First-principles data

free pair of neutral magnesium and nickel atoms, lowest electronic state found, spin-unrestricted
functional: scalar-relativistic CCSD(T)
remark: unlike r2SCAN's
N_α − N_β at R = 0.9 Å: 0.00
N_α − N_β at R = 1.8 Å: 0.00